Calculations on F on O's site next to Zn on Al's site in alpha-Al2O3 (R-3c) with PBE0 yield a (+/0) CTL above the VBM of 0.93 eV and a (0/2-) CTL above the VBM of 7.89 eV.
With hybrid DFT (HSE06), we obtain for a (010) slab of forsterite (Mg₂SiO₄) (No. 62) (top layer a half layer of Mg, then O, from the bulk band edges) an electron affinity of 1.1 eV.
With CCSD(T) embedded in RPA+, we obtain for Ba vacancy hopping in fluorite-type BaF₂ (charge state -2) (remark: not checked against measurements) an E_mig for a single NN jump of 4.38 Å of 2.18 eV.
With r2SCAN+rVV10 with HSE06 band edges, we obtain for a Ge vacancy in rhombohedral Ge₂TeSe (No. 160) (3a site (0, 0, 0.17), most favorable growth conditions for the defect) an E_f(q = 0, E_F = E_VBM) of -0.08 eV, an E_f(q = -1, E_F = E_VBM) of -0.07 eV and an E_f(q = -2, E_F = E_VBM) of -0.03 eV.
With r2SCAN+rVV10 with HSE06 band edges, we obtain for an O substitutional on Bi in trigonal SrMg₂Bi₂ (No. 164) an emission linewidth at 300 K for hole capture by the 0 charge state of 0.30 eV.
Calculations on orthorhombic YGaS₃ (No. 40) with r2SCAN+rVV10 yield a monolayer thickness excluding van der Waals radii of 7.46 Å, a bulk layer spacing d of 10.36 Å and a nearest atom-pair distance across the interlayer gap of 3.53 Å.
With PBE0, we obtain for a vacancy of O next to interstitial H in monoclinic ZrO2 (P21/c) an association energy for V_O²⁺ + Hᵢ⁺ -> (V_O-Hᵢ)³⁺ (> 0 is attractive) of -0.18 eV, an association energy for V_O⁰ + Hᵢ⁻ -> (V_O-Hᵢ)⁻ (> 0 is attractive) of 0.76 eV and an association energy for V_O⁻ + Hᵢ⁻ -> (V_O-Hᵢ)²⁻ (> 0 is attractive) of 0.66 eV.
With hybrid DFT (HSE06), we obtain for Mg on Zn's site next to a vacancy of O in InGaZnO4 (P2/m) (an ordered alloy) an association energy for E_F at the VBM (> 0 is attractive) of -0.38 eV, an association energy for E_F at midgap (> 0 is attractive) of -0.38 eV, an association energy for E_F at the CBM (> 0 is attractive) of -0.42 eV and an association energy for neutral defects (> 0 is attractive) of -0.42 eV.
Calculations on a tetragonal Ba₃ZrS₅(112) slab (No. 140) (top layer a half layer of Ba₄S₂, then 2 S, from the bulk band edges) with hybrid DFT (HSE06) yield an electron affinity of 1.5 eV.
With r2SCAN+rVV10 with HSE06 band edges, we obtain for H at an interstitial site in monoclinic BiTeI (No. 11) (growth conditions giving the lowest defect formation energy) (remark: further charges may be stable) an E_f(q = +1, E_F = E_VBM) of 0.80 eV and an E_f(q = -1, E_F = E_VBM) of 3.27 eV.
With hybrid DFT (HSE06), we obtain for the Sc–Ti complex (Sc_Si–Ti_Si) in 4H-SiC (remark: shallow levels aren't counted) a maximum stable defect charge q of 0 e and a lowest stable charge state q_min of -1 e.
Calculations on a monoclinic HgSn₃SbP(001) slab (No. 11) (top layer Sb, then 2 Sn) with r2SCAN+rVV10 yield a surface energy γ of 0.4 J/m2.